Calculated properties

When Al diffusion along the coincidence interface of Rh(111) with β-Si3N4(0001) (matched at 25:3 surface cells, rotated by 30°, Si3N4 strained by 2% and 2%) is calculated with GGA-PBEsol (remark: the same calculation in r2SCAN missed its lab check; an idealized interface), the relative energy of substitutional Al, referenced to the most stable Al state there is 0.00 eV, the energy of the Al_Rh–v_Rh pair above the most favourable Al configuration there is 0.74 eV and the relative energy of the Al interstitial or interstitialcy, referenced to the most stable Al state there is 1.07 eV.